Simulation summary

[ωB97M-V//ωB97X-D3(BJ)] gaseous TaF5(NHMe2), name: (dimethylamine)pentafluorotantalum: Ta 5d character of the added electron's orbital in the geometry-optimised anion = 73 %, F 2p character of the added electron's orbital in the geometry-optimised anion = 18 %, residual weight of the relaxed anion's extra-electron orbital after projecting out the occupied free-atom shells = 9 %, rms radius of the anion orbital holding the extra electron after geometry relaxation = 1.4 Å
[ωB97M-V//ωB97X-D3(BJ)] gaseous TaF4(NCO), name: tetrafluoro(isocyanato)tantalum: Ta 5d character of the added electron's orbital in the geometry-optimised anion = 62 %, Ta 6s character of the added electron's orbital in the geometry-optimised anion = 13 %, F 2p character of the added electron's orbital in the geometry-optimised anion = 10 %, residual weight of the relaxed anion's extra-electron orbital after projecting out the occupied free-atom shells = 5 %, rms radius of the anion orbital holding the extra electron after geometry relaxation = 1.7 Å
[ωB97M-V//ωB97X-D3(BJ)] gaseous TaF5(SMe2), name: (dimethyl sulfide)pentafluorotantalum: Ta 5d character of the added electron's orbital in the geometry-optimised anion = 68 %, F 2p character of the added electron's orbital in the geometry-optimised anion = 17 %, residual weight of the relaxed anion's extra-electron orbital after projecting out the occupied free-atom shells = 9 %, rms radius of the anion orbital holding the extra electron after geometry relaxation = 1.6 Å
[ωB97M-V//ωB97X-D3(BJ)] gaseous Ta(O)Me3, name: trimethyloxotantalum: Ta 5d character of the added electron's orbital in the geometry-optimised anion = 73 %, H 1s character of the added electron's orbital in the geometry-optimised anion = 8 %, Ta 6s character of the added electron's orbital in the geometry-optimised anion = 7 %, C 2p character of the added electron's orbital in the geometry-optimised anion = 4 %, residual weight of the relaxed anion's extra-electron orbital after projecting out the occupied free-atom shells = 5 %, rms radius of the anion orbital holding the extra electron after geometry relaxation = 1.8 Å
[ωB97M-V//ωB97X-D3(BJ)] gaseous Ta(CF3)Cl4, name: tetrachloro(trifluoromethyl)tantalum: Ta 5d character of the added electron's orbital in the geometry-optimised anion = 71 %, Cl 3p character of the added electron's orbital in the geometry-optimised anion = 21 %, residual weight of the relaxed anion's extra-electron orbital after projecting out the occupied free-atom shells = 6 %, rms radius of the anion orbital holding the extra electron after geometry relaxation = 1.6 Å
[ωB97M-V//ωB97X-D3(BJ)] gaseous TaCl3Br2, name: dibromotrichlorotantalum: Ta 5d character of the added electron's orbital in the geometry-optimised anion = 68 %, Br 4p character of the added electron's orbital in the geometry-optimised anion = 15 %, Cl 3p character of the added electron's orbital in the geometry-optimised anion = 11 %, residual weight of the relaxed anion's extra-electron orbital after projecting out the occupied free-atom shells = 6 %, rms radius of the anion orbital holding the extra electron after geometry relaxation = 1.8 Å
[ωB97M-V//ωB97X-D3(BJ)] gaseous TaCl4(NEt2), name: tetrachloro(diethylamido)tantalum: Ta 5d character of the added electron's orbital in the geometry-optimised anion = 74 %, Cl 3p character of the added electron's orbital in the geometry-optimised anion = 16 %, residual weight of the relaxed anion's extra-electron orbital after projecting out the occupied free-atom shells = 6 %, rms radius of the anion orbital holding the extra electron after geometry relaxation = 1.7 Å
[ωB97M-V//ωB97X-D3(BJ)] gaseous TaCl4Br, name: bromotetrachlorotantalum: Ta 5d character of the added electron's orbital in the geometry-optimised anion = 68 %, Cl 3p character of the added electron's orbital in the geometry-optimised anion = 18 %, Br 4p character of the added electron's orbital in the geometry-optimised anion = 7 %, residual weight of the relaxed anion's extra-electron orbital after projecting out the occupied free-atom shells = 7 %, rms radius of the anion orbital holding the extra electron after geometry relaxation = 1.7 Å
[ωB97M-V//ωB97X-D3(BJ)] gaseous Ta(tBu)Cl4, name: (tert-butyl)tetrachlorotantalum: Ta 5d character of the added electron's orbital in the geometry-optimised anion = 73 %, Cl 3p character of the added electron's orbital in the geometry-optimised anion = 19 %, residual weight of the relaxed anion's extra-electron orbital after projecting out the occupied free-atom shells = 6 %, rms radius of the anion orbital holding the extra electron after geometry relaxation = 1.7 Å
[ωB97M-V//ωB97X-D3(BJ)] gaseous TaF3(NH2), name: amidotrifluorotantalum: Ta 5d character of the added electron's orbital in the geometry-optimised anion = 60 %, Ta 6s character of the added electron's orbital in the geometry-optimised anion = 38 %, rms radius of the anion orbital holding the extra electron after geometry relaxation = 1.7 Å
[ωB97M-V//ωB97X-D3(BJ)] gaseous TaCl5(AsH3), name: (arsine)pentachlorotantalum: Ta 5d character of the added electron's orbital in the geometry-optimised anion = 67 %, Cl 3p character of the added electron's orbital in the geometry-optimised anion = 25 %, residual weight of the relaxed anion's extra-electron orbital after projecting out the occupied free-atom shells = 6 %, rms radius of the anion orbital holding the extra electron after geometry relaxation = 1.8 Å
[ωB97M-V//ωB97X-D3(BJ)] gaseous TaClBr4, name: tetrabromochlorotantalum: Ta 5d character of the added electron's orbital in the geometry-optimised anion = 68 %, Br 4p character of the added electron's orbital in the geometry-optimised anion = 26 %, residual weight of the relaxed anion's extra-electron orbital after projecting out the occupied free-atom shells = 6 %, rms radius of the anion orbital holding the extra electron after geometry relaxation = 1.8 Å